Simulation summary

Task: estimate the PET-OMAD-S (machine-learned potential) result for cubic perovskite barium stannate (remark: without LO-TO splitting).
Answer: highest-frequency Γ mode without LO–TO splitting 606 1/cm
Experimentally, BaSnO3 (Pm-3m) has a highest zone-centre phonon of 723 cm⁻¹ (cubic perovskite, single crystal, LO3 mode, flux-grown, far-IR spectroscopy).

Task: estimate the r2SCAN result for zinc-blende beryllium sulfide (F-43m) (+2.4% [111] uniaxial strain, lateral dimensions fixed).
Answer: theoretical electronic band gap 3.59 eV
Experiment gives unstrained BeS (F-43m) a band gap of 5.5 eV.

Q: What does r2SCAN give for hexagonal TaMoN2 (P-6m2)?
A: The D_calc is 12.22 g/cm³, the average nearest-neighbour interatomic distance is 2.192 Å, the unit cell dimension a is 2.879 Å, the c-axis lattice parameter is 11.55 Å and the mean bond length between the Ta site and its 6 nearest neighbours is 2.211 Å.

Task: estimate the WC result for cubic perovskite lithium barium fluoride (+2% axial strain in the [001] direction).
Answer: energy difference ΔE with respect to the unstrained lattice 1.484 meV/atom and uniaxial stress σ (positive in tension) 2.256 GPa

Task: estimate the PBEsol result for rhombohedral Al4PN3 (R3m).
Answer: Debye temperature (elastic) 671.1 K

Q: What does PBE give for cubic sodium (Na) (Im-3m) ((110) biaxial strain, ε = +0.5%)?
A: The density of states within about 0.2 eV of the Fermi energy is 0.457 states/eV per atom, the mean carrier speed at the Fermi energy is 10.73 10⁵ m/s, the unscreened plasma energy averaged over polarisation directions is 6.019 eV and the directionally averaged resistivity–mean free path product is 14.04 10⁻¹⁶ Ω m².
As measured, unstrained Na (Im-3m) has a plasma energy of 5.91 eV (from optical plasma edge, core polarisation neglected).

Q: What does PBEsol give for rutile tin dioxide?
A: The lowest ω_opt(Γ) (< 0 if imaginary) is 102.1 1/cm.

Q: What does PBEsol give for monoclinic ordered Sc0.75Ga0.25N (Cm)?
A: The arithmetic mean of the Voigt and Reuss shear moduli is 63.23 GPa, the Young's modulus (Voigt–Reuss–Hill average) is 167.2 GPa, the highest zone-center phonon frequency of the computed cell is 658.9 1/cm, the ν_VRH is 0.322, the polycrystalline longitudinal elastic wave velocity vl is 7.529 km/s and the shear sound speed (polycrystalline) is 3.857 km/s.

Q: What does PBEsol give for Mo2RuCu (P4mm)?
A: The cell volume per atom is 14.0 Å^3/atom.

Q: What does MS2 give for NaCl-type strontium telluride (at 2 GPa)?
A: The cell volume per atom is 35.6 Å^3/atom.

Task: estimate the PBEsol result for L12 hafnium trialuminide.
Answer: polycrystalline longitudinal elastic wave velocity vl 5.595 km/s, shear sound speed (polycrystalline) 3.260 km/s and Debye temperature (elastic) 421.4 K

Task: estimate the PET-MAD-S 1.6 (machine-learned potential) result for tetragonal AgPN2 (I-42d).
Answer: arithmetic mean of the Voigt and Reuss shear moduli 78.35 GPa, Young's modulus (Voigt–Reuss–Hill average) 205.9 GPa, elastic stiffness constant C11 301.0 GPa, elastic stiffness constant C12 118.7 GPa, elastic stiffness constant C13 143.8 GPa and elastic stiffness constant C33 248.2 GPa

Q: What does PBEsol give for antifluorite sodium selenide?
A: The arithmetic mean of the Voigt and Reuss shear moduli is 15.53 GPa, the Young's modulus (Voigt–Reuss–Hill average) is 38.70 GPa, the elastic stiffness constant C11 is 46.25 GPa, the elastic stiffness constant C12 is 15.01 GPa and the elastic stiffness constant C44 is 15.46 GPa.

Task: estimate the PBEsol result for cubic PtSn2 (Fm-3m) (keeping the PtAl2 lattice).
Answer: electron-phonon coupling constant λ 0.331 and electron mean free path (EMFP) at room temperature 15.62 nm

Task: estimate the AM05 result for rock-salt scandium arsenide.
Answer: density of states within about 0.2 eV of the Fermi energy 0.140 states/eV per atom, unscreened plasma energy averaged over polarisation directions 3.163 eV and directionally averaged resistivity–mean free path product 36.49 10⁻¹⁶ Ω m²

Task: estimate the PBEsol result for tetragonal AlB2N3 (I-4m2) ((100) biaxial strain, ε = +0.5%).
Answer: c-axis lattice parameter 11.98 Å, D_calc 3.417 g/cm³, average nearest-neighbour interatomic distance 1.649 Å, shortest B–neighbor distance in the first coordination shell 1.608 Å, maximum first-shell bond length around boron 1.625 Å and (100) out-of-plane strain -0.153 %